First-principles data

HSEsol gives Mn at the Cr position (MnCr) in HfWCr4 (F-43m, no. 216) (1/16 substitution) a N(E) within ~0.4 eV of E_F of 0.652 states/eV per atom.
r2SCAN+D3(BJ) gives 1T-PtSe2 a N(E) within ~0.4 eV of E_F of 0.211 states/eV per atom.
hybrid DFT (HSE06) predicts that the (010) face of AgInTe2 (Pna21, no. 33) (13.6 Å thick) has a computed electronic band gap of 1.6 eV. In the lab, bulk AgInTe2 (chalcopyrite, I-42d) shows a band gap of 0.96 eV.
TASK gives the (100) surface of BaAuAgGe2 (I-4m2) (9.1 Å film) a N(E) within ~0.2 eV of E_F of 0.351 states/eV per atom.
vdW-DF3-opt2 gives Bi at the Sn position (BiSn) in La6Sn2NO (Fm-3m, no. 225) (1/8 substitution) (remark: doubtful: it includes the strain energy of another functional's geometry) a substitution energy of 0.1 eV.
hybrid DFT (HSE06) predicts that the (010) surface of CsOsNO3 (Pnma) (7.3 Å film) has a computed E_g^dir of 4.601 eV.
optB88-vdW gives Se at the S position (SeS) in AgHS (C2/m, no. 12) (1/16 substitution) (remark: doubtful: it includes the strain energy of another functional's geometry) a substitution energy of 0.6 eV.
DFT (r2SCAN) gives Zr substituting for V in VCoSi (P63mc) (1 in 12) an a-axis lattice constant of 3.854 Å, a c-axis length of 5.790 Å, a doped-site bond distance d_avg, averaged over the 14 nearest neighbours of 2.767 Å and a lattice volume change on a per-atom basis of 2.213 %.
r2SCAN+D3(BJ)-ATM predicts that the (100) face of CdGe2O5 (P-1, no. 2) (9.7 Å thick) has a computed E_g^dir of 2.190 eV.
DFT (LDA) predicts that the (001) surface of IrPt (I41/amd) (3.9 Å film) has an electron work function of 5.8 eV.
hybrid DFT (HSE06) predicts that B1 MgSe has a computed max. energy gap near E_F of 2.660 eV and a computed E_gap (HOMO-LUMO) of 2.660 eV. In the lab, MgSe (zinc blende, F-43m) shows a band gap of 4.05 eV (300 K).
MS1 gives KScSe2 (P-3m1, no. 164) a computed electronic band gap of 2.0 eV.